1. tetragonal Fr2KBiH2F4 (I4/mmm): r2SCAN (remark: without LO-TO splitting) highest-frequency Γ mode without LO–TO splitting 1261 cm-1
2. hexagonal MoRu2Ni (P-6m2), under an applied pressure of 4.5 GPa: r²SCAN+rVV10 density of states within about 0.2 eV of the Fermi energy 1.222 states/eV per atom, average Fermi velocity 3.310 10⁵ m/s
3. tetragonal Zn5Al2S8 (I-4m2): PBEsol harmonic mean of the directional hole effective masses 0.555 mₑ, GH 32.19 GPa, E_Hill 82.71 GPa, C11 111.5 GPa, C12 27.79 GPa
4. triclinic Mg4HfGe3O12 (P-1): PBEsol GH 108.6 GPa, E_Hill 274.2 GPa, polycrystalline Poisson's ratio ν (Hill average) 0.262, polycrystalline longitudinal sound velocity 7.609 km/s, polycrystalline shear wave velocity 4.319 km/s
5. triclinic BeZnSi2Sb3P (P1): r2SCAN compression modulus 67 GPa
6. Cu2Al (Fm-3m): HSE06 volume 15 Å³/atom
7. tetragonal BaMnP (P4/nmm): PBEsol+SOC density of states within about 0.2 eV of the Fermi energy 0.674 states/eV per atom, maximum site-projected spin moment 1.554 μB, maximum absolute local orbital moment 0.025 μB
8. cubic FrCsAgInCl6 (F-43m): PBEsol (remark: without LO-TO splitting) highest-frequency Γ mode without LO–TO splitting 272 cm-1
9. Hf2CrN3 (Immm), -1.5% biaxial strain in the (001) plane: HSE06 volume 11 Å³/atom
10. MgScIrSn (F-43m): MACE-MPA-0 (machine-learned potential) volume 18 Å³/atom
11. monoclinic MgZnCd5Te7 (Cm), under an applied pressure of 3 GPa: HSE06 calculated direct band gap 2.003 eV
12. monoclinic PbCdSSe (C2/m): PBEsol (remark: doubtful) ε∞ (isotropic average) 14.54, static refractive index n(0) averaged over directions 3.813